Computed values

1. Au2CdGeO4 [P-3m1]: r2SCAN near-Fermi-level density of states (DOS, window half-width ≈ 0.2 eV) 0.521 states/eV per atom